Computed values

| Crystal | Symmetry | Method | Result |
|---|---|---|---|
| Ca1 Cu1 N1 | No. 63 | r2SCAN | Cu 3d orbital occupancy per atom 9.6; centroid of the occupied Cu 3d PDOS (E_VBM = 0) -3.08 eV; N 2p orbital occupancy per atom 4.7; centroid of the occupied N 2p PDOS (E_VBM = 0) -3.03 eV |
| BaErAgSe3 | Cmcm | r²SCAN+rVV10 | Ag 4d orbital occupancy per atom 9.8; centroid of the occupied Ag 4d PDOS (E_VBM = 0) -4.06 eV; Ba 5p orbital occupancy per atom 6.0; centroid of the occupied Ba 5p PDOS (E_VBM = 0) -12.93 eV; Er 5d orbital occupancy per atom 1.9; Se 4p orbital occupancy per atom 5.0 |
| Cs1 Rb1 S1 Se2 Ti1 | No. 12 | r²SCAN+rVV10 | Cs 5p orbital occupancy per atom 6.0; centroid of the occupied Cs 5p PDOS (E_VBM = 0) -7.54 eV; Rb 4p orbital occupancy per atom 6.0; centroid of the occupied Rb 4p PDOS (E_VBM = 0) -9.98 eV; Ti 3d orbital occupancy per atom 2.7; Se 4p orbital occupancy per atom 4.8 |
| Ba1 Pd1 Sr3 | No. 7 | r²SCAN+rVV10 | Ba 5p orbital occupancy per atom 6.0; centroid of the occupied Ba 5p PDOS (EF = 0) -14.54 eV; Pd 4d orbital occupancy per atom 9.7; centroid of the occupied Pd 4d PDOS (EF = 0) -3.13 eV |